Calculated properties

With r2SCAN, we obtain for beta-quartz O$_{2}$Si an energy of formation of -3.05 eV per atom. Measurements on O2Si (crII) find a formation enthalpy of -910.7 kJ/mol (298.15 K).

With PBEsol, we obtain for Hf$_{2}$O$_{8}$TaTi [C2/m] an energy of formation of -3.27 eV per atom.

With HSE06, we obtain for Ba3SrSn2O6 [P-3m1] an energy of formation of -2.28 eV per atom.

Calculations on HfRh$_{4}$SiZn$_{2}$ [P4/mmm] with PBEsol yield an energy of formation of -0.79 eV per atom.

Calculations on AuGaSc [C2/m] with PET-OMAD-S (machine-learned potential) yield an energy of formation of -0.76 eV per atom.

Calculations on Ca2CdAsBi [Cmc21] with SOGGA (remark: doubtful: it includes the strain energy of another functional's geometry) yield an energy of formation of -0.76 eV per atom.

With r2SCAN, we obtain for BaCaCu$_{4}$O$_{6}$ [Pmm2] an energy of formation of -1.52 eV per atom.

With OFR2, we obtain for CrTi2HfN4 [R3m] (remark: doubtful: it includes the strain energy of another functional's geometry) an energy of formation of -1.65 eV per atom.